Simulation summary

compound, symmetry, system, method, remark, result
2H-YCuO2, -, "(0001) biaxial strain, ε_∥ = +1%, ε_⊥ = 0", AM05, -, E_strain 2.322 meV/atom; average in-plane stress (tensile positive) 2.389 GPa
In4GaP4As, I-4m2, at 2 GPa, HSE06, -, lowest optical-branch frequency at the BZ center (negative for an imaginary mode) 49.50 cm⁻¹
MgY2B6, P6/mmm, -, PBEsol, -, average DOS within approximately ±0.2 eV of the Fermi level 0.369 states/eV per atom; G_Hill 145.8 GPa; Hill-averaged Young's modulus 337.1 GPa; C11 384.1 GPa; C12 57.53 GPa; C13 65.04 GPa
H2As2ZrO6, P-3m1, -, RPA@r2SCAN, -, formation energy -1.7 eV/atom
Cd2SiO4, I-42d, -, r2SCAN, -, lowest optical-branch frequency at the BZ center (negative for an imaginary mode) 68.48 cm⁻¹
In2Al4N3As3, P3m1, -, r2SCAN+SOC, -, average volume per atom 18 Å^3/atom
Cs2Ga2Br5Cl, P1, -, LDA, doubtful: it includes the strain energy of another functional's geometry, ΔE_mix vs. P-1 CsGaCl3 and P-1 CsGaBr3 0.844 meV/atom
Sn2AsS, R-3m, [11-20] axis strained uniaxially by -3.6%, HISS, doubtful, E_strain 4.317 meV/atom
Li2TeIBr5, Cm, -, MACE-MPA-0+D3(BJ) (machine-learned potential), -, formation energy -1.2 eV/atom
InScAl6N8, P3m1, -, PET-MAD-S 1.6 (machine-learned potential), -, G_Hill 84.03 GPa; Hill-averaged Young's modulus 217.5 GPa; C11 319.8 GPa; C12 111.7 GPa; C13 101.1 GPa; C33 318.6 GPa
AgIn2AsSe2, I-4m2, with the lattice vectors of AgIn2PSe2, HSE12s, -, computed bandgap 0.8 eV
CdHgSSe, P3m1, -, LDA, without LO-TO splitting, ω_max(Γ) 290 cm⁻¹
CuAg, Pmmn, -, LDA, -, lowest optical-branch frequency at the BZ center (negative for an imaginary mode) 77.70 cm⁻¹
CsCdP, P4/nmm, -, r2SCAN, -, formation energy -0.5 eV/atom
Al2S3, Cc, -, PBEsol, -, static ε_r 8
MnFePt2, I-4m2, -, r2SCAN, -, unit-cell parameter a 3.750 Å; c-axis lattice parameter 8.170 Å; mass per unit volume 14.48 g/cm^3; avg. NN distance r_NN 2.651 Å
CoNi3Pd2, P2/m, -, r2SCAN, -, average volume per atom 12 Å^3/atom
Ag2ZnSnS4, I-4, -, r2SCAN, -, lowest optical-branch frequency at the BZ center (negative for an imaginary mode) 32.26 cm⁻¹
Zn2Al, Fm-3m, -, HSE06, -, average DOS within approximately ±0.2 eV of the Fermi level 0.299 states/eV per atom; average Fermi velocity 13.54 10⁵ m/s
SrSnTe2, R-3m, -, PBEsol, -, Debye characteristic temperature from elastic data 205.2 K
Mg2AgAlS4, I-42m, -, evGW0@r2SCAN, -, computed bandgap 4.1 eV
Ti3NbC2N2, Pmm2, -, PBEsol, -, average volume per atom 10 Å^3/atom
Mg3SnTe4, R-3m, -, r2SCAN, -, average volume per atom 28 Å^3/atom
KNa2Au3SbP, R3m, "biaxial ε_∥ = -0.8%, (0001) plane", r2SCAN+rVV10, -, average volume per atom 24 Å^3/atom